- trigonal Mo2PbCaO8 (space group P-3m1): DFT-r2SCAN electron effective mass mn* (density of states) 3.5 m₀, conduction-band effective DOS at 300 K 1.7e+20 cm^-3, gap to the next-higher conduction band 0.00 eV, hole effective mass 2.0 m₀, valence band DOS mass 2.1 m₀, effective density of states for holes at T = 300 K 7.4e+19 cm^-3
- orthorhombic MoWO6 (space group Amm2): DFT-r2SCAN electron effective mass mn* (density of states) 1.2 m₀, conduction-band effective DOS at 300 K 3.3e+19 cm^-3, gap to the next-higher conduction band 0.10 eV, hole effective mass 1.7 m₀, valence band DOS mass 6.0 m₀, effective density of states for holes at T = 300 K 3.6e+20 cm^-3
- orthorhombic AlGdO3: DFT-r2SCAN electron effective mass mn* (density of states) 45 m₀, conduction-band effective DOS at 300 K 7.5e+21 cm^-3, energy separation to the next conduction band of the same spin 0.00 eV, hole effective mass 3.0 m₀, valence band DOS mass 7.0 m₀, effective density of states for holes at T = 300 K 4.7e+20 cm^-3
- monoclinic UKRb2Cl6 (space group C2/m): r²SCAN+U electron effective mass mn* (density of states) 0.35 m₀, conduction-band effective DOS at 300 K 5.1e+18 cm^-3, energy separation to the next conduction band of the same spin 0.24 eV, separation between Ec↑ and Ec↓ 0.08 eV, valence band DOS mass 34 m₀, effective density of states for holes at T = 300 K 4.9e+21 cm^-3